Task: estimate the optB88-vdW//rev-vdW-DF2 result for CH3F adsorbed on Al-terminated D023-ZrAl3(110) (remark: the same calculation in rev-vdW-DF2 missed its lab check).
Answer: adsorption energy (negative if bound) -0.33 eV and formation energy (against CH4(g), HF(g) and H2(g)) 0.75 eV